First-principles data

Crystal  Method  Remark  Electron barrier [eV]  Hole barrier [eV]
MgTe(10-10) with a Na(110) overlayer  r²SCAN+rVV10 with HSE06 band edges  this method failed a lab check: a barrier's change between two metals on one substrate  0.934  2.18